Computed values

We ran DFT-PBE on the (11-20) surface of Ga2Al3As5 (R3m) (6.1 Å film) and found that its surface energy σ is 0.69 J m-2.
We ran DFT-PBE on the (001) surface of K2SnTe3 (Cmce) (4.4 Å film) and found that its surface energy σ is 0.14 J m-2.
We ran DFT-r2SCAN on a Pt2AgCu3(010) slab (Amm2) (5.5 Å thick film) (remark: doubtful: it includes the strain energy of another functional's geometry) and found that its surface energy σ is 1.69 J m-2.
When a gamma-TiCu(100) slab (6.2 Å thick film) is calculated with PET-MAD-S 1.6 (machine-learned potential), the surface energy σ is 2.35 J m-2.
We ran AM05 on the (100) surface of GaAl2P2N (Imm2) (3.6 Å film) (remark: doubtful: it includes the strain energy of another functional's geometry) and found that its surface energy σ is 0.78 J m-2.
We ran DFT-PBEsol on a HfSiC2(11-20) slab (R3m) (9.8 Å thick film) and found that its surface energy σ is 1.54 J m-2.
When the (110) surface of CuSi2N3 (Cmc21) (9.5 Å film) is calculated with DFT-r2SCAN, the surface energy σ is 1.67 J m-2.
When a HfVO4(100) slab (P-421m) (7.0 Å thick film) is calculated with MACE-MPA-0 (machine-learned potential), the surface energy σ is 0.79 J m-2.
When the (100) surface of RuB2 (Pmmn) (4.3 Å film) is calculated with DFT-r2SCAN, the surface energy σ is 2.85 J m-2.
We ran DFT (LDA) on a NiPt(11-20) slab (R-3m) (5.3 Å thick film) and found that its surface energy σ is 2.59 J m-2.
When a SrPdCdGa2(110) slab (P4/nmm) (4.4 Å thick film) is calculated with revPBE (remark: doubtful: it includes the strain energy of another functional's geometry), the surface energy σ is 0.78 J m-2.
When the (100) surface of Ti2SiGe (C2/m) (6.5 Å film) is calculated with PET-OMAD-S (machine-learned potential), the surface energy σ is 1.13 J m-2.
We ran DFT-r2SCAN on a Mo3CrN4(10-10) slab (P-3m1) (7.3 Å thick film) (remark: doubtful: it includes the strain energy of another functional's geometry) and found that its surface energy σ is 2.31 J m-2.
When a δ-titanium mononitride(001) slab (10.6 Å thick film) is calculated with RPBE (remark: doubtful: it includes the strain energy of another functional's geometry), the surface energy σ is 0.97 J m-2.
When a L10 FeNi(110) slab (5.2 Å thick film) is calculated with DFT-PBE, the surface energy σ is 2.37 J m-2.
We ran DFT-r2SCAN on the (100) surface of HfZrO4 (Pmmn) (3.6 Å film) (remark: doubtful: it includes the strain energy of another functional's geometry) and found that its surface energy σ is 1.09 J m-2.
When the (11-20) surface of CoNiAsSb (P3m1) (5.6 Å film) is calculated with DFT-PBE (remark: doubtful: it includes the strain energy of another functional's geometry), the surface energy σ is 1.06 J m-2.
We ran MACE-MPA-0+D3(BJ) (machine-learned potential) on the (010) surface of TiPtSi (Pnma) (9.5 Å film) and found that its surface energy σ is 2.95 J m-2.
When the (11-20) surface of MoN (P63/mmc) (4.3 Å film) is calculated with MACE-MPA-0 (machine-learned potential), the surface energy σ is 1.98 J m-2.
We ran DFT-r2SCAN on the (0001) surface of Te (P3121) (11.9 Å film) and found that its surface energy σ is 0.50 J m-2.
When a hcp metallic lead(0001) slab (14.6 Å thick film) is calculated with DFT-PBEsol (remark: doubtful: it includes the strain energy of another functional's geometry), the surface energy σ is 0.42 J m-2. When Pb (Fm-3m) is measured, the mean surface energy is 0.56 J/m² (generally measured just below melting point).
When the (010) surface plane of titanium monosilicide (TiSi) (Cmmm) (6.3 Å thick film) is calculated with SevenNet-l3i5 (machine-learned potential), the surface energy σ is 1.17 J m-2.
When a FePtPd2Ni2(100) slab (C2) (6.5 Å thick film) is calculated with DFT-PBEsol, the surface energy σ is 1.85 J m-2.
When the (100) surface of rutile GeO2 (P42/mnm) (4.4 Å film) is calculated with PET-MAD-S 1.6+D3(BJ) (machine-learned potential), the surface energy σ is 1.30 J m-2.